Crystal & Case & Method & Remark & min. Ge-Ge bond distance [Å] & Ge-Ge bond length (max) [Å] & Length of the Ge-C bond to the adsorbed species [Å] \\
\hline
clean Ge(100)-p(2×2) with buckled dimers & surface Ge atom (bonded to 3 Ge, and to C of the adsorbate; 0.4 Å below the adsorbate-free surface's top heavy atom) beside reacted AlEt3 (split into C4H10Al (on Ge) and C2H5 (on Ge)), coverage = 0.78/nm2 & r²SCAN+rVV10 & other products may be lower & 2.46 & 2.50 & 1.98 \\